Simulation summary

[r²SCAN+rVV10+SOC] In2GaAlTe4 in C2 (remark: doubtful: it includes the strain energy of another functional's geometry): formation enthalpy = -0.31 eV atom⁻¹
[r²SCAN+D4] LiCN4H2O in P-1, sheet, 1 layer: formation enthalpy = -0.42 eV atom⁻¹
[r²SCAN+rVV10] Ti₄C₃O in R-3m (remark: doubtful: it includes the strain energy of another functional's geometry): formation enthalpy = -1.54 eV atom⁻¹
[PET-OMat-S (machine-learned potential)] Sc2NiPtSe7 in Imma: formation enthalpy = -0.82 eV atom⁻¹